B3LYP-D4/C-PCM predicts that the aqueous oxidation of the Si-Ge bond of Si(OH)3-GeH3 (a cluster model of SiGe) by H2O2 with NH3 (3 further explicit waters, etchant at 1 mol/L, its parts already together, multistep oxidation) (remark: this method missed its lab check; ωB97M-V's barriers for Ge and SiGe are far above those from measured etch rates) has a ΔG(lower → upper point) at T = 25 °C using the barrier-determining pair from ωB97M-V of 46.4 kJ mol⁻¹.

B3LYP-D4/C-PCM gives the reaction of water with Si(SiH3)3-Cl (a cluster model for silicon previously etched with a halogen) that breaks the Si-Cl bond in aqueous solution (1 additional explicit water molecule(s), neat water, direct mechanism without adduct) (remark: this method missed its lab check; rough, as its top isn't a saddle; a lower path may exist) a ΔG(lower → upper point) at T = 25 °C using the barrier-determining pair from ωB97M-V of 84.5 kJ mol⁻¹.